Relaxed structures from a DFT study of the reaction GaCl(g) → GaCl* (adsorption of a growth species) on clean AlAs(001)-c(4×4)β

They can include metastable forms, forms that only their symmetry keeps from distorting, and reference structures, such as a clean host or a free molecule. Many lattices were held, and may come from another functional. Learned potentials proposed many of the starting structures, and made any amorphous part.

A slab (24 Al, 38 As, 1 Cl, 1 Ga and 12 H atoms), relaxed in r2SCAN+rVV10 with the first 28 atoms held:
76
Lattice="11.331 0 0 0 11.331 0 0 0 25" pbc="T T F"
H 0.594 0.594 6
H 6.259 0.594 6
H 2.239 2.239 6
H 7.904 2.239 6
H 5.072 5.072 6
H 10.737 5.072 6
H 0.594 6.259 6
H 6.259 6.259 6
H 2.239 7.904 6
H 7.904 7.904 6
H 5.072 10.737 6
H 10.737 10.737 6
As 1.416 1.416 6.994
As 7.082 1.416 6.994
As 4.249 4.249 6.994
As 9.915 4.249 6.994
As 1.416 7.082 6.994
As 7.082 7.082 6.994
As 4.249 9.915 6.994
As 9.915 9.915 6.994
Al 2.833 0 8.41
Al 8.498 0 8.41
Al 0 2.833 8.41
Al 5.665 2.833 8.41
Al 2.833 5.665 8.41
Al 8.498 5.665 8.41
Al 0 8.498 8.41
Al 5.665 8.498 8.41
As 9.892 1.437 9.827
As 4.239 1.474 9.819
As 1.458 4.249 9.826
As 7.108 4.225 9.824
As 4.239 7.099 9.82
As 9.908 7.133 9.834
As 1.423 9.9 9.818
As 7.135 9.905 9.831
Al 5.714 0.062 11.184
Al 0.032 5.699 11.219
Al 5.693 5.682 11.219
Al 2.864 8.535 11.228
Al 11.301 11.308 11.24
Al 2.911 2.921 11.277
Al 8.552 2.885 11.271
Al 8.601 8.598 11.307
As 1.421 1.456 12.528
As 4.254 10.011 12.544
As 9.941 4.323 12.634
As 7.16 7.094 12.579
As 7.141 1.426 12.68
As 1.446 7.132 12.665
As 4.333 4.294 12.767
As 9.975 9.944 12.851
Al 5.703 8.571 13.816
Al 2.729 11.301 13.94
Al 11.256 2.757 13.952
Al 5.872 2.924 14.144
Al 2.847 5.733 14.092
Al 8.57 5.742 14.087
Al 8.622 0.192 14.227
Al 0.127 8.485 14.27
As 4.257 1.362 15.314
As 1.315 4.25 15.361
As 4.287 7.355 15.368
As 6.898 9.969 15.41
As 7.159 4.438 15.591
As 9.892 7.095 15.632
As 1.385 10.169 15.596
As 10.15 1.454 15.672
Ga 2.52 2.518 16.496
As 9.045 3.363 16.803
As 10.87 5.192 16.831
As 3.246 9.111 16.77
As 5.105 10.903 16.815
As 5.866 6.667 17.091
As 7.425 8.391 17.199
Cl 2.042 1.963 18.499

A slab (24 Al, 38 As, 1 Cl, 1 Ga and 12 H atoms), relaxed in r2SCAN+rVV10 with the first 28 atoms held:
76
Lattice="11.331 0 0 0 11.331 0 0 0 25" pbc="T T F"
H 0.594 0.594 6
H 6.259 0.594 6
H 2.239 2.239 6
H 7.904 2.239 6
H 5.072 5.072 6
H 10.737 5.072 6
H 0.594 6.259 6
H 6.259 6.259 6
H 2.239 7.904 6
H 7.904 7.904 6
H 5.072 10.737 6
H 10.737 10.737 6
As 1.416 1.416 6.994
As 7.082 1.416 6.994
As 4.249 4.249 6.994
As 9.915 4.249 6.994
As 1.416 7.082 6.994
As 7.082 7.082 6.994
As 4.249 9.915 6.994
As 9.915 9.915 6.994
Al 2.833 0 8.41
Al 8.498 0 8.41
Al 0 2.833 8.41
Al 5.665 2.833 8.41
Al 2.833 5.665 8.41
Al 8.498 5.665 8.41
Al 0 8.498 8.41
Al 5.665 8.498 8.41
As 9.889 1.436 9.823
As 4.243 1.473 9.822
As 1.474 4.243 9.822
As 7.106 4.224 9.834
As 4.224 7.106 9.834
As 9.912 7.126 9.824
As 1.436 9.889 9.823
As 7.126 9.912 9.824
Al 0.005 0.005 11.208
Al 5.711 0.058 11.195
Al 0.059 5.711 11.194
Al 5.651 5.651 11.231
Al 2.942 2.942 11.29
Al 8.544 2.864 11.275
Al 2.865 8.544 11.275
Al 8.57 8.57 11.268
As 1.456 1.456 12.516
As 10.001 4.287 12.582
As 7.103 7.105 12.553
As 4.288 10 12.584
As 7.092 1.463 12.707
As 1.464 7.092 12.706
As 4.312 4.312 12.833
As 9.96 9.96 12.765
Al 2.954 0.185 13.948
Al 0.185 2.955 13.948
Al 8.536 5.679 13.911
Al 5.68 8.537 13.916
Al 8.444 0.004 14.139
Al 0.006 8.446 14.137
Al 5.67 2.779 14.262
Al 2.781 5.671 14.262
As 10 1.571 15.341
As 1.57 10.001 15.342
As 7.291 4.333 15.51
As 9.871 6.947 15.491
As 4.334 7.29 15.515
As 6.949 9.87 15.498
As 4.015 1.555 15.637
As 1.554 4.018 15.637
Ga 0.413 0.414 16.495
As 11.001 5.076 16.808
As 6.223 6.219 16.802
As 8.009 8.002 16.82
As 5.071 11.003 16.811
As 9.192 3.335 16.861
As 3.332 9.195 16.864
Cl 0.927 0.928 18.499

A slab (24 Al, 38 As, 1 Cl, 1 Ga and 12 H atoms), relaxed in r2SCAN+rVV10 with the first 28 atoms held:
76
Lattice="11.331 0 0 0 11.331 0 0 0 25" pbc="T T F"
H 0.594 0.594 6
H 6.259 0.594 6
H 2.239 2.239 6
H 7.904 2.239 6
H 5.072 5.072 6
H 10.737 5.072 6
H 0.594 6.259 6
H 6.259 6.259 6
H 2.239 7.904 6
H 7.904 7.904 6
H 5.072 10.737 6
H 10.737 10.737 6
As 1.416 1.416 6.994
As 7.082 1.416 6.994
As 4.249 4.249 6.994
As 9.915 4.249 6.994
As 1.416 7.082 6.994
As 7.082 7.082 6.994
As 4.249 9.915 6.994
As 9.915 9.915 6.994
Al 2.833 0 8.41
Al 8.498 0 8.41
Al 0 2.833 8.41
Al 5.665 2.833 8.41
Al 2.833 5.665 8.41
Al 8.498 5.665 8.41
Al 0 8.498 8.41
Al 5.665 8.498 8.41
As 4.225 1.463 9.824
As 9.902 1.45 9.836
As 1.462 4.226 9.824
As 7.104 4.235 9.82
As 4.235 7.105 9.82
As 9.911 7.121 9.818
As 1.45 9.902 9.836
As 7.12 9.912 9.818
Al 0.04 0.041 11.234
Al 5.673 0.021 11.191
Al 5.623 5.623 11.219
Al 0.019 5.674 11.191
Al 8.608 8.609 11.249
Al 2.915 2.916 11.305
Al 8.554 2.911 11.268
Al 2.911 8.554 11.268
As 7.111 7.112 12.467
As 1.466 1.467 12.64
As 7.046 1.497 12.581
As 1.496 7.047 12.581
As 9.975 4.302 12.69
As 4.3 9.976 12.689
As 4.28 4.281 12.822
As 9.994 9.995 12.758
Al 8.464 5.768 13.938
Al 5.766 8.466 13.937
Al 8.491 0.202 14.009
Al 0.202 8.492 14.009
Al 2.935 0.145 14.1
Al 0.143 2.936 14.1
Al 5.652 2.727 14.212
Al 2.726 5.653 14.212
As 9.921 7.167 15.337
As 7.167 9.92 15.337
As 7.118 4.348 15.401
As 4.347 7.12 15.4
As 9.946 1.55 15.462
As 1.55 9.947 15.461
As 4.211 1.424 15.737
As 1.424 4.211 15.736
As 5.185 5.187 16.647
Ga 10.776 10.775 16.659
As 8.999 3.45 16.827
As 10.819 5.305 16.792
As 8.935 8.934 16.8
As 3.449 9 16.827
As 5.306 10.819 16.792
Cl 11.201 11.201 18.745

A slab (24 Al, 38 As, 1 Cl, 1 Ga and 12 H atoms), relaxed in r2SCAN+rVV10 with the first 28 atoms held:
76
Lattice="11.331 0 0 0 11.331 0 0 0 25" pbc="T T F"
H 0.594 0.594 6
H 6.259 0.594 6
H 2.239 2.239 6
H 7.904 2.239 6
H 5.072 5.072 6
H 10.737 5.072 6
H 0.594 6.259 6
H 6.259 6.259 6
H 2.239 7.904 6
H 7.904 7.904 6
H 5.072 10.737 6
H 10.737 10.737 6
As 1.416 1.416 6.994
As 7.082 1.416 6.994
As 4.249 4.249 6.994
As 9.915 4.249 6.994
As 1.416 7.082 6.994
As 7.082 7.082 6.994
As 4.249 9.915 6.994
As 9.915 9.915 6.994
Al 2.833 0 8.41
Al 8.498 0 8.41
Al 0 2.833 8.41
Al 5.665 2.833 8.41
Al 2.833 5.665 8.41
Al 8.498 5.665 8.41
Al 0 8.498 8.41
Al 5.665 8.498 8.41
As 9.912 1.44 9.825
As 4.237 1.452 9.834
As 1.452 4.237 9.834
As 7.114 4.225 9.817
As 4.225 7.114 9.817
As 9.901 7.131 9.821
As 1.44 9.912 9.826
As 7.131 9.901 9.821
Al 0.005 0.005 11.25
Al 5.697 0.009 11.203
Al 5.642 5.642 11.184
Al 0.009 5.697 11.203
Al 2.88 2.88 11.293
Al 8.579 2.902 11.254
Al 2.902 8.579 11.254
Al 8.628 8.628 11.283
As 7.116 7.116 12.465
As 1.434 1.434 12.641
As 7.179 1.403 12.579
As 1.404 7.178 12.578
As 9.974 4.299 12.691
As 4.3 9.974 12.69
As 4.279 4.278 12.756
As 9.993 9.993 12.828
Al 8.476 5.78 13.937
Al 5.779 8.476 13.937
Al 5.75 2.711 14.01
Al 2.711 5.749 14.01
Al 11.311 2.773 14.101
Al 2.774 11.31 14.1
Al 8.586 0.194 14.21
Al 0.194 8.586 14.209
As 7.084 4.319 15.338
As 4.319 7.082 15.337
As 9.888 7.139 15.396
As 7.138 9.887 15.397
As 4.293 1.37 15.467
As 1.372 4.291 15.469
As 10.022 1.503 15.732
As 1.503 10.022 15.732
Ga 3.474 3.471 16.672
As 9.042 9.042 16.679
As 8.941 3.436 16.8
As 5.316 5.315 16.794
As 10.797 5.258 16.818
As 3.436 8.939 16.8
As 5.258 10.796 16.818
Cl 3.058 3.052 18.761

A slab (24 Al, 38 As, 1 Cl, 1 Ga and 12 H atoms), relaxed in r2SCAN+rVV10 with the first 28 atoms held:
76
Lattice="11.331 0 0 0 11.331 0 0 0 25" pbc="T T F"
H 0.594 0.594 6
H 6.259 0.594 6
H 2.239 2.239 6
H 7.904 2.239 6
H 5.072 5.072 6
H 10.737 5.072 6
H 0.594 6.259 6
H 6.259 6.259 6
H 2.239 7.904 6
H 7.904 7.904 6
H 5.072 10.737 6
H 10.737 10.737 6
As 1.416 1.416 6.994
As 7.082 1.416 6.994
As 4.249 4.249 6.994
As 9.915 4.249 6.994
As 1.416 7.082 6.994
As 7.082 7.082 6.994
As 4.249 9.915 6.994
As 9.915 9.915 6.994
Al 2.833 0 8.41
Al 8.498 0 8.41
Al 0 2.833 8.41
Al 5.665 2.833 8.41
Al 2.833 5.665 8.41
Al 8.498 5.665 8.41
Al 0 8.498 8.41
Al 5.665 8.498 8.41
As 9.899 1.432 9.826
As 4.238 1.472 9.826
As 1.472 4.237 9.826
As 7.108 4.213 9.824
As 4.213 7.108 9.824
As 9.923 7.127 9.824
As 1.431 9.9 9.826
As 7.127 9.923 9.824
Al 0.032 0.033 11.24
Al 5.706 0.059 11.203
Al 5.623 5.623 11.19
Al 0.06 5.706 11.203
Al 2.891 2.891 11.302
Al 8.546 2.862 11.268
Al 2.862 8.546 11.268
Al 8.628 8.628 11.252
As 7.114 7.114 12.413
As 1.45 1.45 12.627
As 10.026 4.25 12.587
As 4.25 10.026 12.587
As 7.115 1.449 12.71
As 1.45 7.114 12.71
As 4.276 4.277 12.805
As 9.998 9.999 12.802
Al 8.53 5.714 13.764
Al 5.713 8.53 13.764
Al 2.863 0.06 14.097
Al 0.06 2.864 14.097
Al 8.62 0.185 14.207
Al 5.622 2.727 14.21
Al 2.727 5.621 14.211
Al 0.185 8.62 14.205
As 7.192 4.421 15.319
As 9.815 7.065 15.315
As 4.42 7.193 15.319
As 7.062 9.816 15.316
As 4.195 1.353 15.71
As 10.039 1.576 15.699
As 1.351 4.196 15.711
As 1.574 10.04 15.698
Ga 1.435 1.435 16.378
As 6.215 6.216 16.747
As 8.938 3.514 16.825
As 10.744 5.324 16.815
As 8.026 8.028 16.754
As 3.512 8.94 16.824
As 5.321 10.747 16.815
Cl 1.448 1.436 18.574

A slab (24 Al, 38 As, 1 Cl, 1 Ga and 12 H atoms), relaxed in r2SCAN+rVV10 with the first 28 atoms held:
76
Lattice="11.331 0 0 0 11.331 0 0 0 25" pbc="T T F"
H 0.594 0.594 6
H 6.259 0.594 6
H 2.239 2.239 6
H 7.904 2.239 6
H 5.072 5.072 6
H 10.737 5.072 6
H 0.594 6.259 6
H 6.259 6.259 6
H 2.239 7.904 6
H 7.904 7.904 6
H 5.072 10.737 6
H 10.737 10.737 6
As 1.416 1.416 6.994
As 7.082 1.416 6.994
As 4.249 4.249 6.994
As 9.915 4.249 6.994
As 1.416 7.082 6.994
As 7.082 7.082 6.994
As 4.249 9.915 6.994
As 9.915 9.915 6.994
Al 2.833 0 8.41
Al 8.498 0 8.41
Al 0 2.833 8.41
Al 5.665 2.833 8.41
Al 2.833 5.665 8.41
Al 8.498 5.665 8.41
Al 0 8.498 8.41
Al 5.665 8.498 8.41
As 9.908 1.429 9.828
As 4.228 1.474 9.828
As 1.475 4.226 9.827
As 7.107 4.217 9.825
As 4.215 7.109 9.823
As 9.921 7.124 9.822
As 1.43 9.91 9.827
As 7.126 9.92 9.826
Al 5.694 0.054 11.197
Al 5.62 5.624 11.195
Al 0.057 5.696 11.193
Al 0.038 0.038 11.261
Al 2.885 2.884 11.325
Al 8.553 2.865 11.261
Al 2.865 8.555 11.26
Al 8.63 8.625 11.254
As 7.114 7.114 12.426
As 10.031 4.245 12.596
As 4.238 10.035 12.601
As 7.111 1.449 12.68
As 1.445 1.451 12.685
As 1.449 7.112 12.672
As 4.273 4.278 12.805
As 10.008 9.989 12.796
Al 8.535 5.71 13.772
Al 5.709 8.537 13.768
Al 2.844 0.032 14.144
Al 0.065 2.896 14.137
Al 8.636 0.212 14.159
Al 5.614 2.699 14.183
Al 2.7 5.628 14.184
Al 0.218 8.612 14.184
As 7.172 4.397 15.297
As 9.837 7.07 15.297
As 4.399 7.191 15.3
As 7.093 9.837 15.289
As 4.174 1.402 15.677
As 10.057 1.52 15.675
As 1.398 4.221 15.71
As 1.521 10.016 15.707
As 6.212 6.216 16.728
As 8.041 8.037 16.748
As 8.937 3.427 16.776
As 10.806 5.322 16.792
As 3.443 8.939 16.799
As 5.312 10.844 16.75
Ga 7.452 1.126 17.606
Cl 8.598 11.117 18.943

A slab (24 Al, 38 As, 1 Cl, 1 Ga and 12 H atoms), relaxed in r2SCAN+rVV10 with the first 28 atoms held:
76
Lattice="11.331 0 0 0 11.331 0 0 0 25" pbc="T T F"
H 0.594 0.594 6
H 6.259 0.594 6
H 2.239 2.239 6
H 7.904 2.239 6
H 5.072 5.072 6
H 10.737 5.072 6
H 0.594 6.259 6
H 6.259 6.259 6
H 2.239 7.904 6
H 7.904 7.904 6
H 5.072 10.737 6
H 10.737 10.737 6
As 1.416 1.416 6.994
As 7.082 1.416 6.994
As 4.249 4.249 6.994
As 9.915 4.249 6.994
As 1.416 7.082 6.994
As 7.082 7.082 6.994
As 4.249 9.915 6.994
As 9.915 9.915 6.994
Al 2.833 0 8.41
Al 8.498 0 8.41
Al 0 2.833 8.41
Al 5.665 2.833 8.41
Al 2.833 5.665 8.41
Al 8.498 5.665 8.41
Al 0 8.498 8.41
Al 5.665 8.498 8.41
As 9.911 1.429 9.827
As 4.227 1.474 9.827
As 1.475 4.228 9.828
As 7.11 4.215 9.823
As 4.217 7.107 9.825
As 9.921 7.125 9.826
As 1.43 9.907 9.828
As 7.125 9.92 9.822
Al 5.696 0.056 11.193
Al 5.625 5.619 11.195
Al 0.055 5.693 11.198
Al 0.039 0.037 11.261
Al 2.884 2.883 11.325
Al 8.555 2.864 11.261
Al 2.865 8.552 11.262
Al 8.625 8.628 11.254
As 7.115 7.113 12.426
As 10.035 4.237 12.602
As 4.246 10.031 12.597
As 1.452 1.443 12.686
As 7.113 1.447 12.672
As 1.449 7.11 12.681
As 4.279 4.271 12.804
As 9.989 10.007 12.796
Al 8.537 5.708 13.769
Al 5.711 8.534 13.773
Al 2.897 0.064 14.138
Al 0.032 2.843 14.143
Al 8.612 0.216 14.185
Al 5.629 2.699 14.184
Al 2.7 5.611 14.182
Al 0.211 8.635 14.159
As 7.191 4.396 15.3
As 9.837 7.091 15.291
As 4.397 7.169 15.294
As 7.072 9.833 15.301
As 4.223 1.396 15.711
As 10.015 1.52 15.707
As 1.404 4.171 15.676
As 1.52 10.055 15.674
As 6.211 6.206 16.728
As 8.94 3.445 16.801
As 10.849 5.313 16.75
As 8.034 8.033 16.751
As 3.425 8.932 16.773
As 5.322 10.803 16.793
Ga 1.125 7.463 17.584
Cl 11.129 8.6 18.94
